Computed values

FeCoMnNi [Pmmm], using the FeCoPdNi cell parameters by PBE => density of states within about 0.2 eV of the Fermi level 1.695 states/eV per atom, spin polarisation near the Fermi level -1.91 %, largest spin moment on one atom 2.566 μB
beta-InGaO3, [010] axis strained uniaxially by -1% by PBE+D4 => calculated smallest direct gap 1.536 eV [expt.: unstrained InGaO3 (β-Ga2O3 type, C2/m): band gap = 3.3 eV (approximate)]
SeMoO6 [P4/mmm], at 2.5 GPa by MACE-MPA-0 (machine-learned potential) => volume 13.2 Å³/atom
MnFe3Pd2Pt2 [P4mm] by PET-OMat-S (machine-learned potential) => volume 14.2 Å³/atom
W3Re [Immm] by PBEsol (remark: without LO-TO splitting) => highest zone-center phonon 220 cm-1
ordered In0.75Ga0.25As [R3m] by PBEsol => volume 26.9 Å³/atom
TaAs2 [I4/mmm] by PBE => density of states within about 0.2 eV of the Fermi level 0.461 states/eV per atom, mean Fermi velocity 8.829 10⁵ m/s
TaCu5 [R-3c] by r²SCAN => density of states within about 0.4 eV of the Fermi level 0.469 states/eV per atom